BiSc3S6 (space group Ia-3, no. 206) by HSE06 => volume per atom 22.9 Å3/atom
HfV2O7 (space group R-3m, no. 166) by r2SCAN => E_form -2.91 eV per atom
La6Rh5 (space group P-31m) by LDA => magnetic moment 0.00 μ_B/atom
CaPd2Ga2 (space group Fddd) by r2SCAN => volume per atom 19.7 Å3/atom
Pt10Au3Zn3 (space group C2/m) by r2SCAN => density 18.54 g/cc, energy relative to competing phases 32 meV atom⁻¹, cohesive energy (E_coh) 4.71 eV per atom, density of states at the Fermi level 0.73 per eV per atom
CaB4O7 (space group Pnma, no. 62) by r2SCAN => calculated smallest direct band-gap energy Eg,dir 7.17 eV
Ta4H3 (space group I-43d, no. 220) by r2SCAN+rVV10 => E_form -0.21 eV per atom
Lu3CuO6 (space group P-1, no. 2) by r2SCAN+U => E_form -3.10 eV per atom
ZnBePN3 (space group Cc, no. 9) by r2SCAN => clamped-ion permittivity ε∞ computed with the r2SCAN functional 4.75
ScCoSi (space group Pnma, no. 62) by PBEsol => G-modulus 84 GPa, E 213 GPa
Rb2CdO2 (space group C2/c) by r2SCAN => magnetic moment 0.00 μ_B/atom
AlTe (space group P63/mmc) by r2SCAN => E_form -0.47 eV per atom
Cs3W2Si2N8 (space group Pmm2, no. 25), (011) surface plane by r2SCAN (remark: perhaps lowered by a distortion) => surface energy per unit area 0.92 J/m^2
PtTe4 (space group P2/m), (001) surface by r2SCAN+rVV10 => surface energy per unit area 0.34 J/m^2
GdAsO4 (space group P21/c) by HSE06 => calculated bandgap energy 6.07 eV
AgNpO4 (space group Cmmm, no. 65) by r2SCAN => density 7.75 g/cc, energy relative to competing phases 25 meV atom⁻¹, cohesive energy (E_coh) 5.12 eV per atom